Simulation summary

| formula | space group | method | result |
|---|---|---|---|
| Co2 Fe1 Mn3 O24 P6 | P1 | r²SCAN+U | elastic modulus c11 219 GPa; elastic modulus c12 118 GPa; elastic modulus c13 108 GPa; elastic modulus c22 225 GPa; elastic modulus c23 106 GPa; elastic modulus c33 234 GPa |
| Cd2 O4 Ra1 Rb2 | C2/m | r²SCAN | calculated Eg^dir 1.73 eV; bandgap calculated with spin–orbit coupling (SOC) 1.51 eV |